Relaxed structures from a DFT study of PF3 adsorbed on Si-terminated IrSi(011) (axes b < a < c) precovered with 10.2 P per nm²

They can include metastable forms and reference structures, such as a clean host or a free molecule. Learned potentials proposed many of the starting structures, and made any amorphous part.

A slab (F3Ir48P17Si48), relaxed in rev-vdW-DF2 with the first 48 atoms held:
116
Lattice="13.176 0 0 -5.5698 11.9409 0 0 0 25" pbc="T T F"
Si 6.923 2.416 6
Si -0.296 2.818 6
Si 2.237 5.401 6
Si 8.194 5.803 6
Si -2.449 8.386 6
Si 3.507 8.788 6
Si 6.04 11.371 6
Si -1.179 11.774 6
Ir 0.398 0.6 6.788
Ir 4.62 2.107 6.788
Ir 8.888 3.585 6.788
Ir -0.066 5.092 6.788
Ir 4.201 6.571 6.788
Ir 8.423 8.078 6.788
Ir -0.485 9.556 6.788
Ir 3.737 11.063 6.788
Ir 6.696 0.194 7.05
Ir 10.963 1.672 7.05
Ir 2.009 3.179 7.05
Ir 6.277 4.657 7.05
Ir -2.677 6.164 7.05
Ir 1.59 7.643 7.05
Ir 5.812 9.15 7.05
Ir -3.096 10.628 7.05
Si 2.703 0.961 7.837
Si 8.66 1.364 7.837
Si 11.193 3.947 7.837
Si 3.973 4.349 7.837
Si 6.506 6.932 7.837
Si -0.713 7.334 7.837
Si 1.82 9.917 7.837
Si 7.777 10.319 7.837
Si 12.434 0.724 8.916
Si 5.215 1.126 8.916
Si 7.747 3.709 8.916
Si 0.528 4.111 8.916
Si 3.061 6.694 8.916
Si 9.018 7.096 8.916
Si -1.625 9.68 8.916
Si 4.331 10.082 8.916
Ir 10.131 0.415 9.704
Ir 1.222 1.894 9.704
Ir 5.444 3.401 9.704
Ir 9.712 4.879 9.704
Ir 0.758 6.386 9.704
Ir 5.025 7.864 9.704
Ir -3.929 9.371 9.704
Ir 0.339 10.849 9.704
Ir 7.539 1.548 10.039
Ir -1.349 3.004 10.026
Ir 2.853 4.492 10.018
Ir 7.123 5.975 10.05
Ir -1.835 7.512 10.021
Ir 2.45 8.977 10.023
Ir 6.652 10.478 10.01
Ir -2.266 11.928 9.952
Si 9.561 2.659 10.7
Si -1.195 5.309 10.704
Si 4.866 5.614 10.746
Si 7.295 8.28 10.748
Si 0.172 8.647 10.712
Si 2.612 11.282 10.715
Si -4.509 11.601 10.746
Si 3.512 2.251 10.811
Si 0.163 2.012 11.841
Si 8.584 5.008 11.843
Si 1.332 5.46 11.817
Si 3.966 8.005 11.832
Si -3.366 8.476 11.841
Si -0.775 11.061 11.832
Si 5.166 11.425 11.83
Si 5.991 2.529 11.877
Ir 6.722 0.277 12.692
Ir 11.031 1.737 12.707
Ir 2.035 3.301 12.742
Ir -2.657 6.249 12.688
Ir 1.633 7.731 12.683
Ir 8.305 2.681 12.756
Ir -0.651 4.185 12.766
Ir 3.614 5.721 12.797
Ir -1.091 8.659 12.768
Ir 5.87 9.254 12.753
Ir 3.168 10.159 12.782
Ir -3.002 10.774 12.751
Ir 6.304 4.725 12.946
Ir 7.842 7.191 12.853
Ir 7.47 11.66 12.863
Ir 4.097 1.373 13.043
Si 9.083 0.513 13.627
Si 10.266 3.963 13.614
Si -0.316 6.501 13.608
Si 0.875 9.925 13.608
Si 1.771 1.036 13.735
Si 5.538 6.993 13.716
Si 8.238 9.485 13.691
Si 4.303 3.624 13.771
P 11.959 0.788 14.627
P 0.711 3.768 14.609
P 9.279 6.681 14.614
P 2.552 6.774 14.604
P -2.021 9.746 14.615
P 4.543 9.722 14.618
P 5.59 0.65 14.69
P 7.462 3.663 14.674
P 0.712 5.857 15.612
P 4.549 11.802 15.642
P 0.607 1.754 15.681
P 9.31 4.615 15.651
P 4.405 7.713 15.67
P -3.793 8.772 15.65
P -0.095 10.521 15.653
P 6.53 2.177 16.085
P 4.53 3.45 16.153
F 3.153 4.329 16.413
F 3.875 2.271 17.023
F 5.32 4.516 17.058

A slab (F3Ir48P17Si48), relaxed in rev-vdW-DF2 with the first 48 atoms held:
116
Lattice="13.176 0 0 -5.5698 11.9409 0 0 0 25" pbc="T T F"
Si 6.923 2.416 6
Si -0.296 2.818 6
Si 2.237 5.401 6
Si 8.194 5.803 6
Si -2.449 8.386 6
Si 3.507 8.788 6
Si 6.04 11.371 6
Si -1.179 11.774 6
Ir 0.398 0.6 6.788
Ir 4.62 2.107 6.788
Ir 8.888 3.585 6.788
Ir -0.066 5.092 6.788
Ir 4.201 6.571 6.788
Ir 8.423 8.078 6.788
Ir -0.485 9.556 6.788
Ir 3.737 11.063 6.788
Ir 6.696 0.194 7.05
Ir 10.963 1.672 7.05
Ir 2.009 3.179 7.05
Ir 6.277 4.657 7.05
Ir -2.677 6.164 7.05
Ir 1.59 7.643 7.05
Ir 5.812 9.15 7.05
Ir -3.096 10.628 7.05
Si 2.703 0.961 7.837
Si 8.66 1.364 7.837
Si 11.193 3.947 7.837
Si 3.973 4.349 7.837
Si 6.506 6.932 7.837
Si -0.713 7.334 7.837
Si 1.82 9.917 7.837
Si 7.777 10.319 7.837
Si 12.434 0.724 8.916
Si 5.215 1.126 8.916
Si 7.747 3.709 8.916
Si 0.528 4.111 8.916
Si 3.061 6.694 8.916
Si 9.018 7.096 8.916
Si -1.625 9.68 8.916
Si 4.331 10.082 8.916
Ir 10.131 0.415 9.704
Ir 1.222 1.894 9.704
Ir 5.444 3.401 9.704
Ir 9.712 4.879 9.704
Ir 0.758 6.386 9.704
Ir 5.025 7.864 9.704
Ir -3.929 9.371 9.704
Ir 0.339 10.849 9.704
Ir 7.538 1.548 10.039
Ir -1.349 3.004 10.027
Ir 2.853 4.492 10.018
Ir -1.835 7.511 10.021
Ir 2.45 8.976 10.023
Ir 6.653 10.479 10.012
Ir -2.265 11.929 9.954
Ir 7.123 5.976 10.051
Si 9.561 2.659 10.7
Si -1.195 5.309 10.704
Si 4.867 5.614 10.745
Si 7.295 8.281 10.748
Si 0.172 8.646 10.712
Si 2.611 11.282 10.715
Si -4.509 11.602 10.745
Si 3.512 2.253 10.811
Si 0.162 2.011 11.84
Si 8.585 5.007 11.843
Si 1.331 5.459 11.816
Si 3.965 8.004 11.832
Si -3.367 8.475 11.841
Si -0.775 11.059 11.832
Si 5.164 11.424 11.83
Si 5.99 2.528 11.877
Ir 6.721 0.276 12.693
Ir 11.03 1.736 12.707
Ir 2.034 3.3 12.741
Ir -2.657 6.248 12.688
Ir 1.632 7.731 12.683
Ir -3.004 10.771 12.75
Ir 8.304 2.68 12.756
Ir -0.651 4.184 12.765
Ir 3.612 5.72 12.794
Ir -1.091 8.658 12.767
Ir 5.869 9.252 12.754
Ir 3.168 10.159 12.782
Ir 6.302 4.724 12.947
Ir 7.842 7.187 12.851
Ir 7.467 11.659 12.859
Ir 4.096 1.372 13.041
Si 9.083 0.512 13.627
Si 10.265 3.963 13.614
Si -0.316 6.5 13.608
Si 0.875 9.924 13.609
Si 1.77 1.034 13.733
Si 5.537 6.992 13.715
Si 8.236 9.483 13.689
Si 4.302 3.624 13.771
P 11.959 0.787 14.626
P 0.71 3.767 14.608
P 9.278 6.681 14.614
P 2.552 6.774 14.603
P -2.023 9.745 14.614
P 4.542 9.72 14.618
P 5.589 0.649 14.689
P 7.461 3.662 14.674
P 0.712 5.856 15.611
P -3.796 8.771 15.65
P 4.55 11.802 15.642
P 0.607 1.751 15.68
P 9.309 4.614 15.651
P 4.404 7.71 15.67
P -0.096 10.521 15.653
P 6.53 2.176 16.085
P 4.527 3.445 16.155
F 3.148 4.321 16.412
F 3.875 2.264 17.026
F 5.313 4.508 17.067

A slab (F3Ir48P17Si48), relaxed in rev-vdW-DF2 with the first 48 atoms held:
116
Lattice="13.176 0 0 -5.5698 11.9409 0 0 0 25" pbc="T T F"
Si 6.923 2.416 6
Si -0.296 2.818 6
Si 2.237 5.401 6
Si 8.194 5.803 6
Si -2.449 8.386 6
Si 3.507 8.788 6
Si 6.04 11.371 6
Si -1.179 11.774 6
Ir 0.398 0.6 6.788
Ir 4.62 2.107 6.788
Ir 8.888 3.585 6.788
Ir -0.066 5.092 6.788
Ir 4.201 6.571 6.788
Ir 8.423 8.078 6.788
Ir -0.485 9.556 6.788
Ir 3.737 11.063 6.788
Ir 6.696 0.194 7.05
Ir 10.963 1.672 7.05
Ir 2.009 3.179 7.05
Ir 6.277 4.657 7.05
Ir -2.677 6.164 7.05
Ir 1.59 7.643 7.05
Ir 5.812 9.15 7.05
Ir -3.096 10.628 7.05
Si 2.703 0.961 7.837
Si 8.66 1.364 7.837
Si 11.193 3.947 7.837
Si 3.973 4.349 7.837
Si 6.506 6.932 7.837
Si -0.713 7.334 7.837
Si 1.82 9.917 7.837
Si 7.777 10.319 7.837
Si 12.434 0.724 8.916
Si 5.215 1.126 8.916
Si 7.747 3.709 8.916
Si 0.528 4.111 8.916
Si 3.061 6.694 8.916
Si 9.018 7.096 8.916
Si -1.625 9.68 8.916
Si 4.331 10.082 8.916
Ir 10.131 0.415 9.704
Ir 1.222 1.894 9.704
Ir 5.444 3.401 9.704
Ir 9.712 4.879 9.704
Ir 0.758 6.386 9.704
Ir 5.025 7.864 9.704
Ir -3.929 9.371 9.704
Ir 0.339 10.849 9.704
Ir 3.33 0.017 10.029
Ir 7.538 1.533 10.03
Ir -1.356 3.002 10.03
Ir 2.852 4.518 10.03
Ir 7.134 5.988 10.031
Ir -1.834 7.504 10.032
Ir 2.448 8.973 10.031
Ir 6.655 10.489 10.031
Si 3.496 2.315 10.736
Si 9.552 2.655 10.735
Si -1.19 5.301 10.734
Si 4.866 5.639 10.735
Si 7.299 8.287 10.735
Si 0.18 8.626 10.734
Si 2.613 11.272 10.735
Si -4.507 11.61 10.735
Si 0.148 2.031 11.837
Si 6.024 2.487 11.838
Si 8.636 5.018 11.837
Si 1.338 5.469 11.836
Si 3.951 8.003 11.837
Si -3.349 8.456 11.837
Si -0.736 10.99 11.837
Si 5.141 11.441 11.837
Ir 6.737 0.293 12.739
Ir 11.035 1.75 12.738
Ir 2.05 3.277 12.738
Ir 6.349 4.737 12.74
Ir -2.636 6.263 12.74
Ir 1.661 7.72 12.736
Ir 5.853 9.249 12.741
Ir -3.024 10.707 12.739
Ir 4.048 1.223 12.825
Ir 8.328 2.692 12.822
Ir -0.639 4.206 12.82
Ir 3.64 5.676 12.821
Ir 7.851 7.193 12.823
Ir -1.046 8.662 12.821
Ir 3.164 10.177 12.822
Ir 7.444 11.647 12.823
Si 9.096 0.522 13.672
Si 1.755 1.001 13.672
Si 4.41 3.507 13.674
Si 10.247 3.984 13.669
Si -0.278 6.491 13.67
Si 5.557 6.971 13.67
Si 8.213 9.477 13.673
Si 0.873 9.956 13.67
P 5.448 0.742 14.633
P 11.986 0.772 14.632
P 0.759 3.725 14.631
P 7.299 3.757 14.633
P 2.607 6.737 14.629
P 9.251 6.71 14.628
P -2.067 9.732 14.631
P 4.563 9.7 14.633
P 0.68 1.689 15.664
P 5.489 2.826 15.667
P 9.169 4.669 15.661
P 0.795 5.808 15.662
P 4.473 7.658 15.655
P -3.874 8.798 15.661
P -0.198 10.643 15.663
P 4.603 11.783 15.665
P 7.197 6.847 17.748
F 6.662 8.183 18.428
F 6.223 5.82 18.478
F 8.465 6.636 18.688

A slab (Ir48P16Si48), relaxed in rev-vdW-DF2 with the first 48 atoms held:
112
Lattice="13.176 0 0 -5.5698 11.9409 0 0 0 25" pbc="T T F"
Si 6.923 2.416 6
Si -0.296 2.818 6
Si 2.237 5.401 6
Si 8.194 5.803 6
Si -2.449 8.386 6
Si 3.507 8.788 6
Si 6.04 11.371 6
Si -1.179 11.774 6
Ir 0.398 0.6 6.788
Ir 4.62 2.107 6.788
Ir 8.888 3.585 6.788
Ir -0.066 5.092 6.788
Ir 4.201 6.571 6.788
Ir 8.423 8.078 6.788
Ir -0.485 9.556 6.788
Ir 3.737 11.063 6.788
Ir 6.696 0.194 7.05
Ir 10.963 1.672 7.05
Ir 2.009 3.179 7.05
Ir 6.277 4.657 7.05
Ir -2.677 6.164 7.05
Ir 1.59 7.643 7.05
Ir 5.812 9.15 7.05
Ir -3.096 10.628 7.05
Si 2.703 0.961 7.837
Si 8.66 1.364 7.837
Si 11.193 3.947 7.837
Si 3.973 4.349 7.837
Si 6.506 6.932 7.837
Si -0.713 7.334 7.837
Si 1.82 9.917 7.837
Si 7.777 10.319 7.837
Si 12.434 0.724 8.916
Si 5.215 1.126 8.916
Si 7.747 3.709 8.916
Si 0.528 4.111 8.916
Si 3.061 6.694 8.916
Si 9.018 7.096 8.916
Si -1.625 9.68 8.916
Si 4.331 10.082 8.916
Ir 10.131 0.415 9.704
Ir 1.222 1.894 9.704
Ir 5.444 3.401 9.704
Ir 9.712 4.879 9.704
Ir 0.758 6.386 9.704
Ir 5.025 7.864 9.704
Ir -3.929 9.371 9.704
Ir 0.339 10.849 9.704
Ir -2.273 11.915 9.939
Ir 7.545 1.55 10.036
Ir -1.348 3.006 10.028
Ir 2.854 4.491 10.009
Ir 7.121 5.977 10.039
Ir -1.832 7.513 10.031
Ir 2.45 8.977 10.027
Ir 6.651 10.477 10.012
Si 9.567 2.665 10.703
Si -1.198 5.31 10.719
Si 4.86 5.622 10.74
Si 0.173 8.647 10.727
Si 2.613 11.282 10.72
Si 3.514 2.229 10.807
Si 7.302 8.278 10.751
Si -4.508 11.596 10.754
Si 0.155 2.016 11.839
Si 6.037 2.515 11.847
Si 8.598 5.019 11.847
Si 1.331 5.48 11.821
Si 3.973 8.024 11.833
Si -3.355 8.486 11.848
Si -0.78 11.072 11.834
Si 5.172 11.434 11.834
Ir 6.721 0.279 12.681
Ir 11.034 1.745 12.713
Ir 2.027 3.302 12.717
Ir -2.652 6.258 12.716
Ir 1.638 7.744 12.703
Ir 8.316 2.696 12.756
Ir -0.647 4.201 12.788
Ir 3.626 5.756 12.811
Ir -1.082 8.668 12.79
Ir 5.877 9.266 12.763
Ir 3.171 10.17 12.793
Ir -2.992 10.79 12.767
Ir 7.845 7.198 12.866
Ir 7.48 11.671 12.877
Ir 6.316 4.724 12.957
Ir 4.112 1.389 13.107
Si 4.328 3.628 13.51
Si 9.082 0.524 13.635
Si 10.258 3.973 13.634
Si -0.307 6.51 13.632
Si 0.876 9.945 13.624
Si 5.554 7.013 13.728
Si 8.246 9.494 13.699
Si 1.778 1.039 13.752
P 11.955 0.799 14.637
P 0.728 3.765 14.62
P 9.27 6.682 14.632
P 2.562 6.801 14.634
P 4.548 9.74 14.627
P -2.012 9.765 14.631
P 5.657 0.698 14.738
P 7.434 3.614 14.725
P 0.743 5.853 15.637
P 0.619 1.766 15.687
P 9.279 4.606 15.675
P 4.42 7.724 15.68
P -3.791 8.783 15.66
P -0.082 10.555 15.673
P 4.547 11.816 15.657
P 6.653 2.117 16.135
